Calculated properties

DFT-PBE gives SrCaGe(001) surface (space group #62) (4.6 Å thin film) an IP of 2.18 eV.